Crystal, Space group, Case, Method, Remark, Result
O vacancy near the interface of HfO2/SiO2 on Si(001), -, "0.5 Å into the amorphous SiO2 from interface 2, the first interface of SiO2 with HfO2, at a site bonded to 2 Hf + 1 Si", HSE06, one site in one model; shallow levels aren't counted; the defect moves or rebonds away from this site, thermodynamically stable charge state with the Fermi level at the Si valence band maximum 2 e; thermodynamically stable charge state for EF at the Si CBM 0.00 e
gaseous MoCp2Br, -, name: bromobis(cyclopentadienyl)molybdenum, ωB97M-V without VV10//ωB97X-D3(BJ), -, total dipole moment 4.64 D
CO2 adsorbed on Ir(111) precovered with 3.9 C per nm², -, 1.03 nm² cell, optB88-vdW//rev-vdW-DF2, the same calculation in rev-vdW-DF2 missed its lab check on clean surfaces; the search may have missed a lower arrangement of the layer, adsorption energy E_ads (negative = bound) -0.26 eV; change in adsorption energy relative to the clean surface (positive = weaker binding) -0.03 eV
TiSi, "Pnma, #62", V_Ti-V_Si divacancy, PBEsol, the same calculation in r2SCAN missed its lab check on diffusion in compounds, "E_f,eff (300 °C, stoichiometric composition) 3.99 eV"
α-SnO, "P4/nmm, #129", Sc at the Sn position (Sc_{Sn}), r2SCAN+rVV10 with HSE06 band edges, a further charge may be stable; this method missed its lab check, highest stable charge q 1 e; q_min (lowest stable charge state) 0.00 e
α-cristobalite SiO2(101) with 4.9 ≡Si-OH per nm² (one OH per surface Si bearing it), -, "etch step (*O)3Si(OH) + HCl(g) → (*O)3SiCl + H2O(g) (HCl replacing OH), A = 1.63 nm² per surface cell", RPBE//r2SCAN+rVV10, r2SCAN+rVV10 missed its lab check on barriers, activation barrier relative to the adsorbed state 1.28 eV; ETS relative to the separated reactants 1.14 eV; ETS − E_products(ads) 1.04 eV; overall activation barrier including product desorption (maximum energy increase from any state to a subsequent one) 1.28 eV
SiCl adlayer on Si-terminated MnP-type RhSi(011) (b < a < c), -, lateral cell area: 1.58 nm², RPBE//rev-vdW-DF2, not checked against measurements, "average formation energy per adsorbate at a coverage of 0.6 nm⁻², relative to gas-phase SiH4, HCl and H2 -1.18 eV; average formation energy per adsorbate at a coverage of 2.5 nm⁻², relative to gas-phase SiH4, HCl and H2 -1.35 eV; average formation energy per adsorbate at a coverage of 5.1 nm⁻², relative to gas-phase SiH4, HCl and H2 -1.27 eV; average formation energy per adsorbate at a coverage of 6.3 nm⁻², relative to gas-phase SiH4, HCl and H2 -1.09 eV; average formation energy per adsorbate at a coverage of 7.6 nm⁻², relative to gas-phase SiH4, HCl and H2 -0.97 eV; average formation energy per adsorbate at a coverage of 10.1 nm⁻², relative to gas-phase SiH4, HCl and H2 -0.57 eV"
SiHCl adsorbed on Si-terminated C49-TiSi2(021) (axes a < c < b), -, -, rev-vdW-DF2, this method missed its lab check, "ΔEf (vs. SiH4(g), HCl(g), H2(g)) -1.48 eV"